Calculated properties

Crystal, Space group, Case, Functional, Remark, net spin magnetisation per cell [μ_B], Largest local magnetic moment (spin contribution) [μ_B]
ordered In0.25Ga0.75Se0.5S0.5, P3m1, "substitutional Pb impurity at the Ga site (Pb_{Ga}) (next to 1 In and 3 Se), 1 in 12", PBE+D3(BJ), "doubtful: the moment doesn't fit the electron count, so bands are partly filled on this k-mesh", 0.728, 0.067
Ga3As2Sb, Imm2, "substitutional Fe impurity at the Ga site (Fe_{Ga}) (next to 2 As and 2 Sb), 16.7% Fe", vdW-DF-cx, "doubtful: the moment doesn't fit the electron count, so bands are partly filled on this k-mesh", 2.872, 2.623